Task: estimate the HISS result for Ti2HfNi (P4/mmm).
Answer: DOS within ~0.2 eV of EF 0.679 states/eV per atom and mean Fermi speed 3.134 10⁵ m/s

Q: What does HISS give for MnGa (Cmcm)?
A: The DOS within ~0.2 eV of EF is 0.386 states/eV per atom, the spin polarization near EF is -41.00 % and the largest single-site spin moment (m_max) is 4.330 Bohr magnetons.

Q: What does r2SCAN-L give for TiNb3 (Fm-3m)?
A: The DOS within ~0.2 eV of EF is 1.877 states/eV per atom and the mean Fermi speed is 3.916 10⁵ m/s.

Q: What does r²SCAN give for Ni5Sn (Cmmm)?
A: The DOS within ~0.2 eV of EF is 1.353 states/eV per atom.

Task: estimate the HSE06 result for LaCu2Ga3 (P6/mmm) (-1.6% biaxial strain in the (10-10) plane).
Answer: DOS within ~0.2 eV of EF 0.248 states/eV per atom and mean biaxial stress (tension positive) -2.312 GPa

Task: estimate the TASK result for Sn3Si6C (Imm2) (+2% biaxial strain in the (001) plane).
Answer: DOS within ~0.2 eV of EF 0.136 states/eV per atom

Task: estimate the LDA result for LaPtBN (P4/nmm).
Answer: DOS within ~0.2 eV of EF 0.306 states/eV per atom

Task: estimate the PBEsol result for MgHgS2 (Pmmn) (on the lattice of MgCdS2).
Answer: DOS within ~0.2 eV of EF 0.103 states/eV per atom